Simulation summary

r2SCAN run on YZr3C2S2 (P3m1), (11-20) surface, slab thickness = 3.4 Å finished: work function = 3.3 eV
r2SCAN+SOC run on Zr2Mo3Si4 (P21/c), (010) surface, slab thickness = 13.4 Å finished: work function = 3.7 eV
r2SCAN+D3(BJ)+SOC run on IrRh4Al5 (P4/mmm), (101) surface, slab thickness = 11.7 Å finished: work function = 3.8 eV
PBEsol run on L12 TiAl3 (Pm-3m), (111) surface, slab thickness = 11.4 Å finished: work function = 4.5 eV
PBEsol run on TiIrO4, thin (110)-oriented layer, approximately 9 Å in thickness, {100}-oriented in the parent tetragonal frame, sulfur in place of the outermost oxygen finished: work function = 6.1 eV
HSE06 run on Ti3ZnAl2 (P4/mmm), (101) surface, slab thickness = 10.8 Å finished: work function = 3.9 eV
HSE06 run on Ti5In2Sn (I4/mmm), (100) surface, slab thickness = 4.1 Å finished: work function = 4.2 eV
SG4 run on Hf3RhCo2 (Cmmm), (100) surface, 9.0 Å film finished: work function = 3.9 eV
HSE06 run on Ni3Cu2Ga (Cmmm), (010) surface, slab thickness = 10.9 Å finished: work function = 4.7 eV
PBEsol run on Zr4SnSe10, zirconium-site scandium (ScZr) (site 1 of 2) in a sheet, 25% Sc doping finished: work function = 6.0 eV
HSE06 run on MnFe2Ga (Immm), (010) surface, slab thickness = 8.0 Å (remark: doubtful) finished: work function = 4.4 eV
r2SCAN run on Pt3Al2 (P63/mmc), (0001) surface, slab thickness = 19.4 Å finished: work function = 4.8 eV
PBEsol run on Zr3Se (I-4), (110) surface, slab thickness = 7.8 Å finished: work function = 3.3 eV
r2SCAN run on Mg2LaZn2, (100) film, about 9 Å thick (on the ordered crystal's own axes), with Y for the outermost La finished: work function = 3.6 eV
PBEsol run on Mg2LaPt2 (I4/mmm), (100) surface, slab thickness = 10.2 Å finished: work function = 3.6 eV
HSE06 run on Sc2NiAl (P4/mmm), (110) surface, slab thickness = 4.5 Å finished: work function = 3.5 eV
PBEsol run on Pb5SnS6 (C2/m), (010) surface, slab thickness = 18.7 Å finished: work function = 4.0 eV
LDA run on Sc4FeGa (C2/c), (001) surface, slab thickness = 10.6 Å finished: work function = 3.3 eV
LDA run on Ba5ZnIn2, (010) film, about 7 Å thick (on the ordered crystal's own axes) finished: work function = 2.4 eV
sX-LDA run on Cd2SeTe (P4/nmm), (100) surface, 6.2 Å film (remark: doubtful: this k-mesh is coarse for a metal) finished: work function = 5.0 eV
HSE06 run on Zr2Ge, (100) film, about 8 Å thick, with Si for the outermost Ge finished: work function = 3.5 eV
HSE06 run on Y2ScIn2 (P4/mbm), (100) surface, slab thickness = 15.6 Å finished: work function = 3.4 eV
PBEsol run on Sc4Ni2GaGe4 (C2/m), (110) surface, slab thickness = 3.8 Å finished: work function = 3.7 eV
PBEsol run on Ti5Nb2 (C2/c), (001) surface, slab thickness = 8.0 Å finished: work function = 3.5 eV